Simulation summary

CP5Ti6 [P2/m], O substituting for P (O(P)) (site 2 of 3), 10% O doping | PBEsol | unit-cell parameter a: 5.877 Å | lattice parameter b: 3.342 Å | length of lattice vector c: 8.341 Å | ⟨d_NN⟩ (dopant site, 6-fold coordination): 2.273 Å | change in average atomic volume: -3.359 %
Mo3W2 [C2/m] | PBEsol | min. internuclear distance: 2.718 Å